First-principles data

| compound | symmetry | system | theory | nuclear quadrupole coupling constant of ¹⁷O [MHz] | integrated spin magnetization in the atom's Voronoi volume [electrons] |
|---|---|---|---|---|---|
| monoclinic HfO₂ | P2₁/c | N–Ca complex (N_{O}–Ca_{Hf}), charge 0, spin 1/2, on the O site with 3 Hf at a mean 2.08 Å, about C1 symmetry, nucleus: O with 3 Hf at 2.05 to 2.12 Å, 2.53 Å from the atom with the most spin | r2SCAN on HSE06 geometries | -0.79 | 0.033 |